Calculated properties

Crystal  Case  Theory  Minimum Si–C distance between central atom and ligand [Å]  Longest centre–ligand distance r_max(Si–C) [Å]  Si–N interatomic distance [Å]  C-Si-C bond angle [°]  Smallest C–Si–N bond angle [°]  Maximum C–Si–N valence angle [°]
gaseous SiMe2(NH2)⁻  singlet, anion of: amidodimethylsilicon  ωB97X-D3(BJ)  1.943  1.956  1.823  96  98  101